compound & system & method & remark & stable charge across the gap of Si [e] \\
\hline
interstitial O near the interfaces of HfO$_{2}$ over SiO$_{2}$ on Si(001) & 0.6 Å into the Si from interface 1, the upper (001) face of Si against SiO2, bonded to 2 Si at charge 0 & r2SCAN meta-GGA & one site in one model; shallow levels aren't counted; the defect moves or rebonds away from this site & 0.00 \\
Ge on Si's site near the interface of SiO2 on Si(001) (model 3) & 1.6 Å into the amorphous SiO2 from interface 2, at a site bonded to 4 O & HSE06 hybrid DFT & one site in one model; shallow levels aren't counted & 0.00 \\